Computed values

## Al2Ag2Mg [C2/m], at 1.5 GPa
HSE results
N(E) within ~0.2 eV of E_F: 0.200 states/eV per atom

## Pd5Mn [P-62m]
HISS results
remark: not the ground state
N(E) within ~0.2 eV of E_F: 0.421 states/eV per atom
near-E_F spin polarization: -53.94 %
modulus of rigidity (Hill average): 44.10 GPa
Young's modulus (Voigt–Reuss–Hill average): 120.3 GPa
elastic stiffness constant C11: 229.1 GPa
elastic stiffness constant C12: 140.7 GPa

## Sr2CuO3 [Immm]
r²SCAN results
N(E) within ~0.2 eV of E_F: 0.115 states/eV per atom

## Ni4FeGe3 [P4/mmm]
r²SCAN results
N(E) within ~0.2 eV of E_F: 0.463 states/eV per atom
near-E_F spin polarization: -13.37 %
maximum site-projected spin moment: 3.110 μB

## CuAgPtHf [I-4m2], keeping the HfPtPdCu lattice
r²SCAN results
N(E) within ~0.2 eV of E_F: 0.423 states/eV per atom
mean carrier speed at the Fermi energy: 3.489 10⁵ m/s
free-carrier plasma energy averaged over all directions: 3.434 eV
basal-plane Drude plasma energy ħω_p: 3.841 eV
ħω_p,c: 2.422 eV
⟨ρλ⟩ (orientational average): 19.85 10⁻¹⁶ Ω m²

## Cu2Ca2Ge2C [C2/m]
GGA-PBEsol results
N(E) within ~0.2 eV of E_F: 0.454 states/eV per atom
modulus of rigidity (Hill average): 41.21 GPa
Young's modulus (Voigt–Reuss–Hill average): 104.7 GPa
Hill-averaged Poisson ratio: 0.270
longitudinal sound velocity v_l (polycrystalline): 5.079 km s⁻¹
aggregate shear-wave velocity V_S: 2.852 km s⁻¹

## Fe3Ir3CrV [P-6m2]
LDA results
remark: doubtful
N(E) within ~0.2 eV of E_F: 0.965 states/eV per atom
near-E_F spin polarization: -16.61 %
maximum site-projected spin moment: 1.994 μB

## Ti3Ir2CoAl3 [P-62m]
r²SCAN results
N(E) within ~0.2 eV of E_F: 0.431 states/eV per atom
near-E_F spin polarization: 12.51 %
maximum site-projected spin moment: 0.711 μB

## Ga3AuSr2 [P-6m2]
LDA results
N(E) within ~0.2 eV of E_F: 0.572 states/eV per atom

## ReHfB2 [Amm2]
r²SCAN results
N(E) within ~0.2 eV of E_F: 0.400 states/eV per atom
mean carrier speed at the Fermi energy: 4.680 10⁵ m/s
free-carrier plasma energy averaged over all directions: 4.976 eV
⟨ρλ⟩ (orientational average): 10.88 10⁻¹⁶ Ω m²

## iron disilicide [P4/mmm], +1% uniaxial strain parallel to [001]
rVV10 results
N(E) within ~0.2 eV of E_F: 0.439 states/eV per atom
mean carrier speed at the Fermi energy: 2.386 10⁵ m/s
E_strain: 1.500 meV per atom
σ_uniaxial (tensile > 0): 3.766 GPa

## Ag2In2Se3S [Pm], +2% uniaxial strain along [010]
optB86b-vdW results
N(E) within ~0.2 eV of E_F: 0.055 states/eV per atom